According to r2SCAN+rVV10, a surface Cl atom (bonded to Zn of the adsorbate; 2.7 Å above the adsorbate-free surface's top heavy atom) beside reacted ZnMe2 (split into CH3ClZn (with Cl from the slab, with no bond to the surface) and CH3 (on Si)) on chlorine-passivated Si(100)-2×1 surface with a single Cl on every dimer atom (adsorbate coverage of 0.85 per nm²) (remark: other products may be lower) has a length of the Cl-Zn bond to the adsorbed species of 2.09 Å.